Computed values

- ZrZnIn2 (P4/mmm): r²SCAN resistivity times mean free path along worst axis 17.8 ×10⁻¹⁶ Ω m²
- ZnCoSi2O6 (Pbca): r2SCAN+U shifted to the HSE06 gap refractive index at long wavelengths 1.74, electronic permittivity 3.02, refractive index at 589 nm 1.76, birefringence at long wavelengths 0.012, birefringence at 589 nm 0.013, Abbe number 60
- BaPtSbO6 (P312): r²SCAN energy of formation -1.58 eV per atom
- Ta6Nb5Al (Immm): r²SCAN width of hyperbolic range 0.00 eV, mean interband ε2 from 800 to 2500 nm 78
- WP5O15 (P21/m): r2SCAN+U+rVV10 electron density of states mass 13 m_e, effective density of conduction states at 300 K 1.1e+21 per cm³, distance to the next conduction band of its spin 0.00 eV, hole mass 13 m_e, hole mass within layers 8.4 m_e, hole density of states mass 15 m_e
- LaY6In (P4/mmm): r²SCAN nearest neighbours (Y–In) 3.48 Å, nearest neighbours (Y–Y) 3.48 Å, nearest neighbours (La–Y) 3.57 Å
- NiCo2AsO6 (R3): r2SCAN+U elastic constant (C11) 385 GPa, elastic constant (C12) 144 GPa, elastic constant (C13) 124 GPa, elastic constant (C33) 306 GPa, elastic constant (C44) 75.3 GPa, elastic constant (C14) 6.7 GPa
- FrK4H5 (C2/m): r2SCAN+rVV10 calculated least direct gap 3.17 eV, calculated band gap with spin-orbit coupling 3.05 eV, calculated least direct gap with spin-orbit coupling 3.15 eV
- yttrium carbonate (Y2(CO3)3) (I213): r2SCAN + SOC valence spin splitting 0.00 meV, conduction spin splitting 7 meV
- HfTi4Mn (C2/m): r²SCAN energy of formation -0.01 eV per atom
- Ba2HfNbN4 (P4mm): r²SCAN field gradient Vzz (Hf) 9.38 ×10²¹ V/m², field gradient's asymmetry (Hf) 0.00, quadrupole coupling size (Hf) 764 MHz, highest NQR line (Hf) 164 MHz, field gradient Vzz (Nb) 10.4 ×10²¹ V/m², field gradient's asymmetry (Nb) 0.00
- TiMn2Rh3 (Cmmm): r²SCAN nearest neighbours (Ti–Rh) 2.59 Å, nearest neighbours (Mn–Rh) 2.64 Å
- CrCoH (Pmma): r²SCAN reflectance (450 nm) 61 %, reflectance (550 nm) 60 %, reflectance (633 nm) 60 %, reflectance (650 nm) 60 %
- Sr4Hf3O10 (Cmce): r2SCAN shifted to the HSE06 gap onset of direct absorption at 1 per μm 5.86 eV, calculated onset above band gap 0.10 eV, onset of direct absorption at 10 per μm 6.21 eV, direct absorption at 589 nm 0.00 per μm, efficiency of an ideal solar cell 0.5 μm thick by direct absorption 0.0 %
- Y2PtAg (P21/m): r²SCAN width of hyperbolic range 0.00 eV, mean interband ε2 from 800 to 2500 nm 39
- LaNi9Si4 (I4/mcm): r²SCAN permittivity at 633 nm (ε1) -1.9, permittivity at 633 nm (ε2) 14
- HfPdAgZn (F-43m): r²SCAN nearest neighbours (Hf–Ag) 2.79 Å, nearest neighbours (Hf–Pd) 2.79 Å, nearest neighbours (Pd–Zn) 2.79 Å
- Ti8FeZn3 (P4/mmm): r²SCAN shear modulus 62.8 GPa, Young's modulus 162 GPa, Poisson ratio 0.29, density 5.65 g/cm³, hydrostatic bulk modulus 130 GPa, universal anisotropy index 1.5
- C6H10CuN8O6 (P-1): r2SCAN+rVV10 mean Bader charge (Cu) 1.10 e, mean Bader charge (C) 1.99 e, mean Bader charge (O) -1.26 e, mean Bader charge (N) -1.30 e, mean Bader charge (H) 0.49 e
- TlInThCl6 (P-31c): r2SCAN+rVV10 shifted to the HSE06 gap onset of direct absorption at 1 per μm 4.70 eV, calculated onset above band gap 0.19 eV, onset of direct absorption at 10 per μm 4.93 eV, direct absorption at 589 nm 0.00 per μm, efficiency of an ideal solar cell 0.5 μm thick by direct absorption 0.0 %
- alpha-KAl(NH2)4: r²SCAN volume 10.1 Å³ per atom
- Rb2Rh2USe6 (C2/m): r2SCAN+rVV10 energy of formation -1.07 eV per atom
- La2Ir2CuSi3 (Amm2): r²SCAN states at Fermi level with spin-orbit coupling 0.46 per eV per atom, cohesive energy with spin-orbit coupling 5.74 eV/atom
- Co5Si (Cmmm): r²SCAN energy of formation -0.09 eV per atom
- YZrSi (P4/nmm): r²SCAN site moments (Y) 0.05 μB, site moments (Zr) -0.08 μB
- C13H13Cl3CuN4O2 (P-1): r2SCAN+rVV10 net moment 0.00 μB per atom
- HfNiRuAl (F-43m): r²SCAN colour CIELAB (L*) 71, colour CIELAB (a*) 2, colour CIELAB (b*) -1, colour CIELAB (C*) 2
- Cs2TaSeBr5 (I4mm): r2SCAN+rVV10 distance to the next valence band 0.00 eV
- RuOF (P41212): r²SCAN mean Bader basin volume (Ru) 12.4 Å³, mean Bader basin volume (O) 10.9 Å³, mean Bader basin volume (F) 10.7 Å³
- Remeika phase La3Co4Sn13: r²SCAN reflectance (450 nm) 56 %, reflectance (550 nm) 61 %, reflectance (633 nm) 60 %, reflectance (650 nm) 60 %
- dicesium potassium hexacyanoferrate(III) (Cs2KFe(CN)6) (P21/c): r²SCAN distance to the next valence band of its spin 0.00 eV, distance to the valence top of the other spin 0.60 eV
- Hf3FeNi12 (P4/mmm): r²SCAN calculated band gap with spin-orbit coupling 0.00 eV